Computed values

Compound & Space group & Theory & Result \\
\hline
C14H14CoN2O4 & P-1 & r2SCAN+rVV10 & elastic stiffness constant C$_{11}$ 14.8 GPa; elastic stiffness constant C$_{12}$ 14.9 GPa; elastic stiffness constant C$_{13}$ 15.0 GPa; elastic stiffness constant C$_{22}$ 28.5 GPa; elastic stiffness constant C$_{23}$ 23.6 GPa; elastic stiffness constant C$_{33}$ 82.8 GPa \\
Nb1 Pd2 Sn2 Y1 & No. 31 & r²SCAN & elastic stiffness constant C$_{44}$ 56.8 GPa; elastic stiffness constant C$_{55}$ 59.7 GPa; elastic stiffness constant C$_{66}$ 46.9 GPa \\